First-principles data

Task: estimate the ωB97M-V//ωB97X-D3(BJ) result for the gas-phase dissociative electron attachment e⁻ + SiF4(NHMe2) → SiF3(NHMe2)⁻ (as loosely held pieces) + F (remark: not checked against measurements).
Answer: reaction threshold energy from thermochemistry at 0 K 4.67 eV

Task: estimate the r2SCAN-D4//ωB97X-D3(BJ) result for the gas-phase dissociative ionization e⁻ + PEt2 → PEt + C2H5⁺ + 2 e⁻ (remark: not checked against measurements).
Answer: reaction threshold energy from thermochemistry at 0 K 10.88 eV

Q: What does CCSD(T)//ωB97X-D3(BJ) give for the gas-phase dissociative electron attachment e⁻ + GeH2(OMe)2 → GeH2(OMe)⁻ + OCH3 (remark: not checked against measurements)?
A: The reaction threshold energy from thermochemistry at 0 K is 2.18 eV.

Task: estimate the r2SCAN-D4//ωB97X-D3(BJ) result for the N⁺ + CCl⁻ ion-pair channel of gas-phase ClCN under electron impact (parent molecule: cyanogen chloride) (remark: not checked against measurements).
Answer: reaction threshold energy from thermochemistry at 0 K 21.16 eV

Task: estimate the r2SCAN-D4//ωB97X-D3(BJ) result for the reaction SnOF(g) + e⁻ → SnO⁺(g) + F⁻(g) + e⁻ (remark: not checked against measurements).
Answer: reaction threshold energy from thermochemistry at 0 K 9.46 eV

Q: What does B2GP-PLYP-D3(BJ)//ωB97X-D3(BJ) give for the gas-phase dissociative electron attachment e⁻ + InCl(OtBu) → In(OtBu)⁻ + Cl (remark: not checked against measurements)?
A: The reaction threshold energy from thermochemistry at 0 K is 1.86 eV.

Task: estimate the PBE0-D3(BJ)//ωB97X-D3(BJ) result for the gas-phase dissociative electron attachment e⁻ + Ir(CO)3(NO) → Ir(CO)3⁻ + NO (remark: not checked against measurements).
Answer: reaction threshold energy from thermochemistry at 0 K -0.55 eV

Q: What does PBE0-D3(BJ)//ωB97X-D3(BJ) give for dissociative ionization of gas-phase CFBr by electron impact to give CBr⁺ + F + 2e⁻?
A: The reaction threshold energy from thermochemistry at 0 K is 13.86 eV.

Task: estimate the ωB97M-V//ωB97X-D3(BJ) result for the gas-phase dissociative ionization e⁻ + tBuSH → (CH3)2CSH + CH3⁺ + 2 e⁻ (parent molecule: tert-butanethiol) (remark: not checked against measurements).
Answer: reaction threshold energy from thermochemistry at 0 K 13.24 eV

Task: estimate the B2GP-PLYP-D3(BJ)//ωB97X-D3(BJ) result for electron-attachment-induced NH2 loss from gas-phase HfF3(NH2) giving HfF3⁻ (remark: not checked against measurements).
Answer: reaction threshold energy from thermochemistry at 0 K 3.40 eV

Task: estimate the ωB97M-V//ωB97X-D3(BJ) result for the gas-phase dissociative electron attachment e⁻ + RhMeCl2 → RhMeCl + Cl⁻ (remark: not checked against measurements; a ground state's spin is unsure).
Answer: reaction threshold energy from thermochemistry at 0 K -0.73 eV

Task: estimate the B2GP-PLYP-D3(BJ)//ωB97X-D3(BJ) result for the gas-phase dissociative electron attachment e⁻ + CdMe → Cd + CH3⁻ (remark: not checked against measurements).
Answer: reaction threshold energy from thermochemistry at 0 K 0.40 eV

Task: estimate the CCSD(T)//ωB97X-D3(BJ) result for the gas-phase dissociative electron attachment e⁻ + SbH2Me → SbHMe⁻ + H (remark: not checked against measurements).
Answer: reaction threshold energy from thermochemistry at 0 K 1.69 eV

Task: estimate the CCSD(T)//ωB97X-D3(BJ) result for the gas-phase dissociative electron attachment e⁻ + BMe2(O2CH) → BMe(O2CH) + CH3⁻ (remark: not checked against measurements).
Answer: reaction threshold energy from thermochemistry at 0 K 3.39 eV

Q: What does ωB97M-V//ωB97X-D3(BJ) give for the gas-phase dissociative ionization e⁻ + Ni(EtCp)2 → Ni(EtCp)⁺ + EtCp + 2 e⁻ (remark: not checked against measurements; a ground state's spin is unsure)?
A: The reaction threshold energy from thermochemistry at 0 K is 10.13 eV.

Q: What does PBE0-D3(BJ)//ωB97X-D3(BJ) give for the gas-phase ion-pair formation e⁻ + Mo(EtCp)(CO) → Mo(CO)⁺ + EtCp⁻ + e⁻ (remark: not checked against measurements)?
A: The reaction threshold energy from thermochemistry at 0 K is 8.83 eV.